Computed values

We ran r2SCAN on an O atom (bonded to 2 In and 2 Zn; to 1 In, 1 Ga and 2 Zn without the defect; 3.17 Å from the defect) at an O vacancy holding one H (charge -1; as H on metal; the missing O was bonded to 2 In and 1 Zn; nearest metals In at 1.6 Å, In at 1.8 Å, Zn at 2.2 Å, Zn at 2.6 Å and In at 3.4 Å) in InGaZnO4 (amorphous, low density, 5.24 g/cm³) (remark: such values missed their lab check; a learned potential made the glass; metals trap two of the electrons, and in HSE06 such forms are almost never as stable as charge +1) and found that its C_Q (e²qQ/h) of ¹⁷O is 2.38 MHz and its EFG asymmetry parameter η is 0.83.